clean W(110), triethylaluminium adsorbed on a full inhibitor layer of aniline (bound by aniline → C6H6N* + ½ H2; 2.7 per nm²), A = 1.48 nm², P = 10 Pa by transition-state theory on rev-vdW-DF2//r²SCAN+rVV10 (remark: not checked against measurements; with estimated vibrations) -> lg θeq for molecular adsorption at 250 °C, with no reactions considered -4.8
clean Ru(0001), bis(ethylcyclopentadienyl)ruthenium adsorbed on a full inhibitor layer of benzenethiol (bound by PhSH → C6H5S* + ½ H2; 1.9 per nm²), A = 1.57 nm², P = 10 Pa by transition-state theory on optB88-vdW//r²SCAN+rVV10 (remark: not checked against measurements; with estimated vibrations) -> lg θeq for molecular adsorption at 250 °C, with no reactions considered -6.3
TiN (100), bare, hydridodimethylaluminium adsorbed on a full inhibitor layer of aniline (bound by aniline → C6H6N* + ½ H2; 4.5 per nm²), less one molecule per cell,, A = 1.78 nm², P = 10 Pa by transition-state theory on r²SCAN+rVV10 (remark: not checked against measurements; with estimated vibrations) -> lg θeq for molecular adsorption at 250 °C, with no reactions considered 0.0
α-cristobalite SiO2(101) with 4.9 NH2 per nm², MoOCl4 adsorbed, 1.63 nm² cell, gas at 10 Pa by transition-state theory on optB88-vdW//r²SCAN+rVV10 (remark: not checked against measurements; the slab has a lower form; the surface is metastable, as it has a lower form) -> lg θeq for molecular adsorption at 250 °C, with no reactions considered -1.9
amorphous TiO2 with 4.1 OH per nm², carrying the product of O-H* + MoO2Br2 → O-MoO2Br* + HBr, H2 adsorbed, A = 1.46 nm², P = 10 Pa by transition-state theory on ωB97M-V//r²SCAN+rVV10 (remark: not checked against measurements; one patch of a glass that a learned potential made; the precursor's own reaction is doubtful) -> lg θeq for molecular adsorption at 250 °C, with no reactions considered -7.1
amorphous MoO3 with 4.1 OH per nm² (a model of molybdenum's native oxide), carrying the product of O-H* + Mo(NtBu)2(NMe2)2 → O-Mo(NtBu)2(NMe2)* + HNMe2, H2 adsorbed, A = 1.46 nm², P = 10 Pa by transition-state theory on HSE06-D3(BJ)//r²SCAN+rVV10 (remark: not checked against measurements; one patch of a glass that a learned potential made) -> lg θeq for molecular adsorption at 250 °C, with no reactions considered -7.6
4H-SiC(0001):H (one Si–H bond per topmost Si), tricarbonyl(2,3-dimethylbutadiene)ruthenium adsorbed, A = 0.98 nm², P = 10 Pa by transition-state theory on r²SCAN+rVV10 (remark: not checked against measurements; on the hexagonally stacked one of this polytype's two terraces) -> lg θeq for molecular adsorption at 250 °C, with no reactions considered -10.2
Ge(100)-(2×1):H with one H per dimer atom, SiCl4 adsorbed, A = 1.28 nm², P = 10 Pa by transition-state theory on HSE06-D3(BJ)//r²SCAN+rVV10 (remark: not checked against measurements) -> lg θeq for molecular adsorption at 250 °C, with no reactions considered -7.6